{"compound": "monoclinic ZrO2", "space_group": "P21/c", "system": "Ti on Zr's site next to interstitial O, charge -1, spin 1/2, about C1 symmetry, nucleus: Ti with 7 O at 1.84 to 2.61 Å, part of the defect, 3.64 Å from the atom with the most spin", "method": "r2SCAN on HSE06 geometries", "remark": "transition-metal guests' couplings missed their lab check; this charge is never the stable one; in a test radical the isotropic part was over 25% off the all-electron value", "⁴⁷Ti Fermi contact term a_iso [MHz]": -0.17, "dipolar hyperfine constant T for ⁴⁷Ti (A∥ = a_iso + 2T) [MHz]": -0.07}
{"compound": "rutile TiO2", "space_group": "P42/mnm", "system": "substitutional Ag on the Ti site (AgTi), charge -2, spin 1/2, about C2h symmetry, nucleus: Ti with 6 O at 1.87 to 2.05 Å, 3.49 Å from the atom with the most spin, mean of 2 alike", "method": "r2SCAN on HSE06 geometries", "remark": "hardly checked against measurements for such a metal; in a test radical the isotropic part was over 25% off the all-electron value", "⁴⁷Ti Fermi contact term a_iso [MHz]": -0.40, "dipolar hyperfine constant T for ⁴⁷Ti (A∥ = a_iso + 2T) [MHz]": -0.46}
{"compound": "monoclinic Ga2O3", "system": "Ti-vacancy pair (TiGa–VGa), charge +1, spin 1/2, on the Ga site with 4 O at a mean 1.84 Å and the Ga site with 4 O at a mean 1.84 Å, about C2 symmetry, nucleus: Ti with 6 O at 1.86 to 2.05 Å, part of the defect, 3.67 Å from the atom with the most spin", "method": "HSE06", "remark": "transition-metal guests' couplings missed their lab check; the ground state is unsure; may be spin-contaminated", "⁴⁷Ti Fermi contact term a_iso [MHz]": -3.92, "dipolar hyperfine constant T for ⁴⁷Ti (A∥ = a_iso + 2T) [MHz]": 0.34}